At the r2SCAN level, RhAuZn4 (Immm) shows an imaginary dielectric function ε2 (interband only) at 0.5 eV of 61, an imaginary dielectric function ε2 (interband only) at 0.75 eV of 59, an imaginary dielectric function ε2 (interband only) at 1 eV of 38, an imaginary dielectric function ε2 (interband only) at 1.25 eV of 28, an imaginary dielectric function ε2 (interband only) at 1.5 eV of 16 and an imaginary dielectric function ε2 (interband only) at 2 eV of 9.7.

At the r2SCAN level, LaY2MgAu4 (R-3m) shows a colour parameter L* of 83, a CIELAB a* of 0.00, a color parameter b* of 17 and a C* value in CIELAB color space of 17.

According to r2SCAN, Ba2AuGa3Al4 (P-4m2) has an imaginary dielectric function ε2 (interband only) at 3 eV of 18 and an imaginary dielectric function ε2 (interband only) at 5 eV of 5.4.

At the r2SCAN level, orthorhombic Y6Ir5Zn (Immm, orthorhombic) shows a colour parameter L* of 74, a CIELAB a* of 9, a color parameter b* of 13 and a C* value in CIELAB color space of 16.

At the r2SCAN level, Y3Ni3Al8 (C2/m) shows an imaginary dielectric function ε2 (interband only) at 0.5 eV of 63, an imaginary dielectric function ε2 (interband only) at 0.75 eV of 47, an imaginary dielectric function ε2 (interband only) at 1 eV of 37, an imaginary dielectric function ε2 (interband only) at 1.25 eV of 33, an imaginary dielectric function ε2 (interband only) at 1.5 eV of 30 and an imaginary dielectric function ε2 (interband only) at 2 eV of 20.

According to HSE06, KYCdCl6 (P-31c) has a calculated smallest direct band-gap energy Eg,dir of 5.78 eV and a calculated fundamental gap including spin–orbit effects of 5.76 eV.

According to r2SCAN, tetragonal CoRh5Ga4 (P4/mmm, tetragonal) has a Ga 4p orbital occupancy per atom of 2.1 and a band center ε_4p − EF of occupied Ga states of -4.74 eV.

According to r2SCAN+rVV10, triclinic C10H12CoNO7P (P-1, triclinic) has an energy above the hull (EAH) of 170 meV per atom, a cohesive energy Ec of 4.95 eV per atom and a mass density of 2.04 g/cm3.

According to r2SCAN+rVV10, orthorhombic LaAuTe2 (Pbcm, orthorhombic) has an average atomic basin volume of lanthanum from Bader analysis of 22.8 Å³, an average atomic basin volume of gold from Bader analysis of 25.9 Å³ and an average atomic basin volume of tellurium from Bader analysis of 34.0 Å³.

According to HSE06, monoclinic SrFe2O4 (P21/m, monoclinic) has a maximum magnitude of the atomic-sphere moment μ(Fe) of 4.00 μ_B and a maximum magnitude of the atomic-sphere moment μ(O) of 0.25 μ_B.

According to r2SCAN, orthorhombic Cu5Au6Ge (Cmmm, orthorhombic) has an imaginary dielectric function ε2 (interband only) at 0.5 eV of 106, an imaginary dielectric function ε2 (interband only) at 0.75 eV of 65, an imaginary dielectric function ε2 (interband only) at 1 eV of 36, an imaginary dielectric function ε2 (interband only) at 1.25 eV of 20, an imaginary dielectric function ε2 (interband only) at 1.5 eV of 12 and an imaginary dielectric function ε2 (interband only) at 2 eV of 8.5.

At the r2SCAN level, hexagonal Ca2RuSn3 (P63/mmc, hexagonal) shows a compression modulus of 74 GPa.